free-standing (001) slab of monoclinic (P21/c) ZrO2 with 6 cation layers, bare by HSE06 on r2SCAN+rVV10 geometries (remark: this method missed its lab check; the k-mesh can miss a band edge) → ionisation energy (from the bulk band edge, mean of both faces) 8.33 eV